Calculated properties

PET-MAD-S 1.6 (machine-learned potential) predicts that Sc4AuCu3 (P4/mmm, No. 123) has an elastic stiffness coefficient c44 of 46.97 GPa, a ν_VRH of 0.298, a vL (polycrystal) of 4.592 km s⁻¹, a polycrystalline transverse sound velocity of 2.464 km s⁻¹ and a Debye temperature (elastic) of 314.2 K.